Within DFT-r2SCAN, Ga on Ge's site at the 90° Shockley partial in Ge (Fd-3m) (Burgers vector 1/6⟨112⟩, line along ⟨110⟩, glide plane (111), core structure: glide set, with the double-period reconstruction, one defect per 16.1 Å of line) (remark: this method missed its lab check in Si) is found to have a segregation energy to the dislocation with EF at VBM + 0.02 eV, sign chosen so that positive means attraction of 0.24 eV and a segregation energy to the dislocation with EF at VBM + 0.24 eV, sign chosen so that positive means attraction of 0.24 eV.

Pb on Si's site at the Lomer edge dislocation in Si (Fd-3m) (Burgers vector 1/2⟨110⟩, line along ⟨110⟩, glide plane (001), core structure: 5/7 ring, one defect per 15.4 Å of line) was studied in HSE06 on r²SCAN geometries (remark: the same calculation in r2SCAN missed its lab check; the crystal between the cell's cores is strongly sheared), where its segregation energy to the dislocation with EF at VBM + 0.23 eV, sign chosen so that positive means attraction equals 1.23 eV and its segregation energy to the dislocation with EF at VBM + 0.93 eV, sign chosen so that positive means attraction equals 1.23 eV.

Zn on Ga's site at the As core of the 30° Shockley partial in GaAs (gallium arsenide) (F-43m) (Burgers vector 1/6⟨112⟩, line along ⟨110⟩, glide plane (111), core structure: glide set, with its core atoms paired along the line, one defect per 16.0 Å of line) was studied in dielectric-dependent r²SCAN hybrid on r²SCAN geometries (remark: the same calculation in r2SCAN missed its lab check in Si; includes the potential of a charged line, which depends on the cell), where its dislocation binding energy of the defect with charge -1, positive if attractive equals 0.37 eV.

Within dielectric-dependent r²SCAN hybrid on r²SCAN geometries, Ni on Si's site at the C core of the basal 30° Shockley partial in SiC (P6_3mc) (4H polytype, Burgers vector 1/3⟨1-100⟩, line along ⟨11-20⟩, glide plane (0001), core structure: glide set, with its core atoms paired along the line, one defect per 12.3 Å of line) (remark: the same calculation in r2SCAN missed its lab check in Si) is found to have a dislocation binding energy of the defect with charge -1, positive if attractive of 1.18 eV.

Within r²SCAN on PBEsol geometries, Zn on Ir's site at the 1/2⟨110⟩ edge dislocation in Ir (Fm-3m) (Burgers vector 1/2⟨110⟩, line along ⟨112⟩, glide plane (111), one defect per 9.4 Å of line) (remark: this method missed its lab check in other metals) is found to have a binding energy to the dislocation (positive = attractive) of 0.60 eV.